Computed values

[r²SCAN] amorphous Ga-Zn-O with Ga:Zn = 1:2, O atom (bonded to 2 Ga and 2 Zn; 3.25 Å from the defect) at an O vacancy (charge +2; the missing O was bonded to 1 Ga and 3 Zn; nearest metals Ga at 1.8 Å, Zn at 2.2 Å, Zn at 2.3 Å, Zn at 2.3 Å and Zn at 3.1 Å) (remark: not checked against measurements; a learned potential made the glass; without the cell's charged background, about 0.2 eV higher per unit of positive charge; with the core hole its sign may differ): initial-state O 1s binding-energy shift (relative to its element's mean in the defect-free film) = 0.04 eV, initial-state O 1s binding-energy shift (relative to the same atom without the defect) = -0.08 eV
[r²SCAN] amorphous In-Zn-O with In:Zn = 5:1, O atom (bonded to 4 In; 2.99 Å from the defect) at an O vacancy holding one H (charge -1; as H on metal; the missing O was bonded to 4 In; nearest metals In at 1.9 Å, In at 2.0 Å, In at 2.3 Å, In at 2.9 Å and Zn at 3.7 Å) (remark: not checked against measurements; a learned potential made the glass; it may ionize in a larger cell; metals trap two of the electrons, and in HSE06 such forms are almost never as stable as charge +1; without the cell's charged background, about 0.2 eV higher per unit of positive charge; with the core hole its sign may differ): initial-state O 1s binding-energy shift (relative to its element's mean in the defect-free film) = 0.20 eV, initial-state O 1s binding-energy shift (relative to the same atom without the defect) = -0.19 eV
[r²SCAN] amorphous In-Ga-Zn oxide (In:Ga:Zn = 2:1:2), O atom (bonded to 3 In and 1 Zn; 3.40 Å from the defect) at an O vacancy with one H 2.1 Å away (charge -1; as H on metal; the missing O was bonded to 3 In and 1 Zn; the metals nearest to the vacant site are Zn at 1.7 Å, In at 1.7 Å, In at 2.1 Å, In at 2.6 Å and Zn at 3.6 Å) (remark: not checked against measurements; a learned potential made the glass; it may ionize in a larger cell; metals trap two of the electrons, and in HSE06 such forms are almost never as stable as charge +1; without the cell's charged background, about 0.2 eV higher per unit of positive charge; with the core hole its sign may differ): initial-state O 1s binding-energy shift (relative to its element's mean in the defect-free film) = 0.08 eV, initial-state O 1s binding-energy shift (relative to the same atom without the defect) = -0.44 eV
[r²SCAN] amorphous InGaZnO_x (In/Ga/Zn molar ratio 1/1/2), O atom (bonded to 2 In and 2 Zn; 2.65 Å from the defect) at interstitial H (charge +1; as a hydroxyl; nearest metals Ga at 2.5 Å, Zn at 2.6 Å, Ga at 2.7 Å, In at 2.7 Å and In at 2.8 Å) (remark: not checked against measurements; a learned potential made the glass; includes a lasting rearrangement of the glass; without the cell's charged background, about 0.2 eV higher per unit of positive charge; with the core hole its sign may differ): initial-state O 1s binding-energy shift (relative to its element's mean in the defect-free film) = 0.22 eV, initial-state O 1s binding-energy shift (relative to the same atom without the defect) = 0.26 eV
[r²SCAN] amorphous In2O3, O atom (bonded to 4 In; 2.66 Å from the defect) at an O vacancy holding one H (charge +1; as H on metal; the missing O was bonded to 3 In; nearest metals In at 2.1 Å, In at 2.2 Å, In at 2.3 Å, In at 3.1 Å and In at 3.2 Å) (remark: not checked against measurements; a learned potential made the glass; without the cell's charged background, about 0.2 eV higher per unit of positive charge; with the core hole its sign may differ): initial-state O 1s binding-energy shift (relative to its element's mean in the defect-free film) = 0.10 eV, initial-state O 1s binding-energy shift (relative to the same atom without the defect) = -0.05 eV
[r²SCAN] amorphous InGaZnO_x (In/Ga/Zn molar ratio 1/2/1), O atom (bonded to 1 In, 2 Ga and 1 Zn; 3.57 Å from the defect) at interstitial H (charge -1; as H on metal; nearest metals Ga at 1.6 Å, Ga at 2.7 Å, Ga at 2.9 Å, Zn at 3.2 Å and Zn at 3.4 Å) (remark: not checked against measurements; a learned potential made the glass; usually not the lowest form at this charge; without the cell's charged background, about 0.2 eV higher per unit of positive charge; with the core hole its sign may differ): initial-state O 1s binding-energy shift (relative to its element's mean in the defect-free film) = 0.08 eV, initial-state O 1s binding-energy shift (relative to the same atom without the defect) = -0.50 eV
[r²SCAN] amorphous In-Zn-O with In:Zn = 1:1, O atom (bonded to 4 In; 2.53 Å from the defect) at interstitial H (charge -1; as H on metal; nearest metals In at 1.9 Å, In at 2.0 Å, In at 2.6 Å, In at 3.2 Å and In at 3.5 Å) (remark: not checked against measurements; a learned potential made the glass; usually not the lowest form at this charge; without the cell's charged background, about 0.2 eV higher per unit of positive charge; with the core hole its sign may differ): initial-state O 1s binding-energy shift (relative to its element's mean in the defect-free film) = 0.14 eV, initial-state O 1s binding-energy shift (relative to the same atom without the defect) = -0.17 eV
[r²SCAN] amorphous Ga-Zn-O with Ga:Zn = 1:5, O atom (bonded to 4 Zn; 2.71 Å from the defect) at an O vacancy with one H 2.1 Å away (charge -1; as H on metal; the missing O was bonded to 1 Ga and 2 Zn; the metals nearest to the vacant site are Ga at 1.4 Å, Zn at 1.7 Å, Zn at 1.7 Å, Zn at 2.9 Å and Ga at 3.2 Å) (remark: not checked against measurements; a learned potential made the glass; metals trap two of the electrons, and in HSE06 such forms are almost never as stable as charge +1; without the cell's charged background, about 0.2 eV higher per unit of positive charge; with the core hole its sign may differ): initial-state O 1s binding-energy shift (relative to its element's mean in the defect-free film) = 0.40 eV, initial-state O 1s binding-energy shift (relative to the same atom without the defect) = -0.28 eV
[r²SCAN] amorphous InGaZnO_x (In/Ga/Zn molar ratio 5/1/6), O atom (bonded to 1 In and 3 Zn; 3.28 Å from the defect) at an O vacancy (charge +2; the missing O was bonded to 1 In, 1 Ga and 2 Zn; nearest metals Zn at 1.9 Å, Zn at 2.2 Å, Ga at 2.4 Å, In at 2.6 Å and Zn at 3.1 Å) (remark: not checked against measurements; a learned potential made the glass; without the cell's charged background, about 0.2 eV higher per unit of positive charge; with the core hole its sign may differ): initial-state O 1s binding-energy shift (relative to its element's mean in the defect-free film) = -0.15 eV, initial-state O 1s binding-energy shift (relative to the same atom without the defect) = -0.16 eV
[r²SCAN] amorphous In-Ga-Zn oxide (In:Ga:Zn = 1:4:1), O atom (neighbours Ga at 1.80 Å (which has 4 O), Ga at 1.85 Å (4 O), Ga at 1.93 Å (5 O)), defect-free, quenched sample 7 (remark: not checked against measurements; a learned potential made the glass): initial-state O 1s binding-energy shift (relative to its element's mean in the defect-free film) = 0.52 eV
[r²SCAN] amorphous In-Ga-O with In:Ga = 3:1, O atom (neighbours Ga at 1.91 Å (which has 4 O), In at 2.25 Å (5 O), In at 2.26 Å (5 O), In at 2.53 Å (6 O); 3.18 Å from the defect) at an O vacancy (charge +2; the missing O was bonded to 2 In and 2 Ga; nearest metals Ga at 2.3 Å, In at 2.3 Å, Ga at 2.4 Å, In at 2.6 Å and Ga at 3.4 Å) (remark: not checked against measurements; a learned potential made the glass; includes a lasting rearrangement of the glass; without the cell's charged background, about 0.2 eV higher per unit of positive charge; with the core hole its sign may differ): initial-state O 1s binding-energy shift (relative to its element's mean in the defect-free film) = 1.04 eV, initial-state O 1s binding-energy shift (relative to the same atom without the defect) = 0.98 eV
[r²SCAN] amorphous InGaZnO_x (In/Ga/Zn molar ratio 2/1/3), O atom (of a hydroxyl; neighbours Zn at 1.94 Å (which has 4 O), Zn at 2.08 Å (4 O), Zn at 2.26 Å (5 O); H at 0.996 Å; 1.0 Å from the defect) at interstitial H (charge -1; as a hydroxyl; nearest metals Zn at 2.3 Å, Zn at 2.3 Å, Zn at 2.5 Å, Zn at 2.6 Å and Zn at 2.8 Å) (remark: not checked against measurements; a learned potential made the glass; metals trap two of the electrons, and in HSE06 such forms are almost never as stable as charge +1; includes a lasting rearrangement of the glass; without the cell's charged background, about 0.2 eV higher per unit of positive charge; with the core hole its sign may differ): initial-state O 1s binding-energy shift (relative to its element's mean in the defect-free film) = 0.16 eV, initial-state O 1s binding-energy shift (relative to the same atom without the defect) = 0.06 eV